DFT results

| Compound | Symmetry | Functional | Calculated band gap [eV] | measured |
|---|---|---|---|---|
| InGeTe | R-3m, No. 166 | HSE06 hybrid DFT | 0.00 | - |
| ordered RbBr₀.₅Cl₂.₅ | Pmn2₁, No. 31 | HSE06 hybrid DFT | 3.79 | - |
| Mg3InAsSe3 | R3m | r2SCAN meta-GGA | 1.37 | - |
| KNbS₂ | P6₃/mmc, No. 194 | DD-r²SCANH with spin-orbit coupling | 1.15 | - |
| Fe₂PtCu | P4/mmm, No. 123 | r2SCAN meta-GGA | 0.00 | - |
| YGa2 | P6/mmm | r2SCAN meta-GGA | 0.00 | band gap 0 eV (C32, a metal, no gap) |
| Zn₃Sn₄O₇ | Cmc2₁, No. 36 | HSE06 hybrid DFT | 2.98 | - |
| NOF₃ | Pnma, No. 62 | HSE06+D3 | 8.26 | - |
| Na₂SO₃ | P-3, No. 147 | HSE06+D3 | 6.52 | - |
| GaSn3Sb4 | Pm-3m | r2SCAN meta-GGA | 0.00 | - |
| AgCuIn₂S₄ | P2₁, No. 4 | TASK | 1.15 | - |
| CaBeSiO₄ | Cc, No. 9 | r2SCAN meta-GGA | 5.61 | - |
| CdZn3Se2S2 | P-4m2 | HSE06 hybrid DFT | 2.28 | - |
| C₂H₄B₇N₇ | Pm, No. 6 | DD-RSH-CAM | 7.07 | - |
| Al₂TiO₅ | Pnma, No. 62 | HSE06 hybrid DFT | 4.52 | - |
| YBi₅Ti₃MoO₁₈ | P1, No. 1 | DD-r²SCANH with spin-orbit coupling | 3.21 | - |